Computed values

The point defect Va(Y) (q = 0) in RuY3Ba in P6_3/mmc, hexagonal (30-atom cell, from the pure elements) was studied in r²SCAN+D3(BJ) (remark: doubtful: it includes the strain energy of another functional's geometry), where its formation energy equals 2.50 eV.

Within PBEsol, the point defect Va(O) (q = 0) (site 3 of 3) in TaZrSr2O6 in P-1, triclinic (30-atom cell, from the pure elements) is found to have a formation energy of 6.53 eV.

Within r²SCAN, a neutral As-on-Sb antisite (next to 4 In) in InAlAsSb in P3m1 (32-atom cell, from the pure elements) is found to have a formation energy of -0.51 eV.

The point defect Co(Ni) (q = 0) (site 3 of 3) in Ni5Co4Fe3 in P-4m2, tetragonal (48-atom cell, from the pure elements) was studied in BEEF-vdW (remark: doubtful: it includes the strain energy of another functional's geometry), where its formation energy equals 0.16 eV.

Within LDA, the point defect Va(Sc) (q = 0) (next to 2 As, 1 Ge and 3 Te) in Sc4GeAsTe2 in P2/m, monoclinic (32-atom cell, from the pure elements) (remark: doubtful: it includes the strain energy of another functional's geometry) is found to have a formation energy of 3.16 eV.

Within HSE06, the point defect Ti(Si) (q = 0) (next to 2 Ir and 7 Ti) in Ir2Ti3Si3 in Cmcm, orthorhombic (48-atom cell, from the pure elements) (remark: doubtful: it includes the strain energy of another functional's geometry) is found to have a formation energy of 2.09 eV.

The point defect Ga(i) (q = 0) in Al5Ga3As8 in Cm, monoclinic (64-atom cell, from the pure elements) was studied in r²SCAN (remark: doubtful), where its formation energy equals 3.23 eV.

The point defect Va(Se) (q = 0) (site 2 of 8) in ZnMgSe2 in Cm, monoclinic (32-atom cell, from the pure elements) was studied in r²SCAN, where its formation energy equals 4.16 eV.

Within LDA, a neutral Se vacancy in W2SSeTe2 in P3m1 (24-atom cell, from the pure elements) (remark: doubtful: it includes the strain energy of another functional's geometry) is found to have a formation energy of 3.63 eV.

The point defect Co(Cr) (q = 0) in FeCrCoO4 in Imma, orthorhombic (28-atom cell, from the pure elements) was studied in HSE06 (remark: not the ground state; doubtful: it includes the strain energy of another functional's geometry), where its formation energy equals 3.07 eV.

Within r²SCAN, the point defect Va(O) (q = 0) in ZrHfN2O in I4mm, tetragonal (25-atom cell, from the pure elements) (remark: doubtful) is found to have a formation energy of 6.60 eV.

The point defect Va(Co) (q = 0) in Al4Co2Rh in R-3m, rhombohedral (28-atom cell, from the pure elements) was studied in optB88-vdW (remark: doubtful: it includes the strain energy of another functional's geometry), where its formation energy equals 0.84 eV.

The point defect Va(Zr) (q = 0) (site 1 of 2) in MnTiZr2S6 in R3, rhombohedral (30-atom cell, from the pure elements) was studied in PBEsol, where its formation energy equals 4.12 eV.

The point defect Cd(Sn) (q = 0) in Sn2CdPbSe4 in Pmmm, orthorhombic (32-atom cell, from the pure elements) was studied in BEEF-vdW (remark: doubtful: it includes the strain energy of another functional's geometry), where its formation energy equals -0.17 eV.

Within LDA, the point defect Va(Zr) (q = 0) (next to 4 S and 2 Se) in a sheet of Zr3S2Se4 (27-atom cell, from the pure elements) (remark: doubtful: it includes the strain energy of another functional's geometry) is found to have a formation energy of 6.44 eV.

Within SOGGA, the point defect Va(Nb) (q = 0) in NbZnF6 in R-3, rhombohedral (32-atom cell, from the pure elements) (remark: doubtful: it includes the strain energy of another functional's geometry) is found to have a formation energy of 6.58 eV.

Within r²SCAN+SOC, the point defect B(i) (q = 0) in Ga3Zn8Sr3 in C2/m, monoclinic (28-atom cell, from the pure elements) (remark: doubtful: it includes the strain energy of another functional's geometry) is found to have a formation energy of 0.30 eV.

A neutral Nb vacancy (next to 4 Nb and 4 Ti) in TiNb3 in Fm-3m (32-atom cell, Ti-rich) was studied in r²SCAN (remark: doubtful), where its formation energy equals 2.28 eV.

A neutral S vacancy (next to 4 Cd and 2 Mg) in Mg2Cd2S3Te in Cmmm (32-atom cell, from the pure elements) was studied in r²SCAN (remark: doubtful: it includes the strain energy of another functional's geometry), where its formation energy equals 2.87 eV.

Within MACE-MPA-0 (machine-learned potential), the point defect B(i) (q = 0) in Cu6CaAs2 in P4/mmm, tetragonal (36-atom cell, from the pure elements) is found to have a formation energy of 1.74 eV.

Within PBEsol, the point defect Va(Sc) (q = 0) in Ga3Pt3Sc in R-3, rhombohedral (28-atom cell, from the pure elements) is found to have a formation energy of 3.30 eV.

Within PBEsol, the point defect Va(Se) (q = 0) in a sheet of SbSe2 (48-atom cell, Se-rich) (remark: doubtful) is found to have a formation energy of 0.14 eV.

Within PBEsol, the point defect Va(S) (q = 0) (site 6 of 6) in Zn2Hg3CdS6 in P3m1, trigonal (36-atom cell, from the pure elements) is found to have a formation energy of 2.19 eV.

Within PET-OMat-S (machine-learned potential), the point defect Va(Al) (q = 0) (next to 6 Al, 3 Cr and 3 Ti) in Al2CrTi3C2 in P3m1, trigonal (32-atom cell, from the pure elements) is found to have a formation energy of 2.60 eV.

The point defect Cd(i) (q = 0) in Cd2MgSe3 in Cm, monoclinic (24-atom cell, from the pure elements) was studied in PBEsol (remark: doubtful: it relaxed to a cell whose proportions differ from the given one's by over 8%), where its formation energy equals 2.35 eV.

Within LDA, a neutral As-on-Sn antisite (8-fold site) in Sn3As2Se6 in P-3 (33-atom cell, from the pure elements) (remark: doubtful: it includes the strain energy of another functional's geometry) is found to have a formation energy of 1.91 eV.

A neutral Rh-on-Mg antisite in Mg3RhPd2Ga3 in P-62m (27-atom cell, from the pure elements) was studied in r²SCAN, where its formation energy equals 0.25 eV.

The point defect Va(La) (q = 0) (14-fold site) in In2La5As in I4/mcm, tetragonal (32-atom cell, from the pure elements) was studied in PBEsol, where its formation energy equals 1.85 eV.

The point defect N(i) (q = 0) in Al6CuRu5 in Immm, orthorhombic (24-atom cell, from the pure elements) was studied in r²SCAN, where its formation energy equals 1.14 eV.

Within PET-OMAD-S (machine-learned potential), the point defect Te(S) (q = 0) (site 3 of 7) in W2Ta2S7Te in P3m1, trigonal (36-atom cell, from the pure elements) (remark: doubtful: it includes the strain energy of another functional's geometry) is found to have a formation energy of 1.06 eV.

Within r²SCAN+D3(BJ), a neutral Mg-on-Te antisite (4-fold site) in MgGa2Te4 in R-3m (28-atom cell, from the pure elements) is found to have a formation energy of 2.41 eV.

Within r²SCAN+rVV10, a neutral Ni-on-Mn antisite in MnNi2Zn in P4/mmm (32-atom cell, from the pure elements) (remark: doubtful: it includes the strain energy of another functional's geometry) is found to have a formation energy of 1.04 eV.